DFT results

Q: What does r2SCAN give for PbAgLi₂ (space group F4̄3m, cubic)?
A: The occupied Ag d-band center is -4.94 eV.